Compound  Case  Method  Remark  Vertical charge transition level above the VBM of amorphous InGaZn4O7 (charge 0 → +1) [eV]  E_relax after vertical transition (0 → +1) [eV]  ΔQ between the relaxed geometries of charge states +1 and 0 [amu^½ Å]
N_O point defect close to the interface of amorphous HfO2 on amorphous InGaZn4O7  distance to interface 2 = 1.7 Å, in a-HfO2, Hf coordination number 3  HSE06  one site in one model; one charge is only metastable; this method missed its lab check; includes rebonding  0.22  2.37  8.5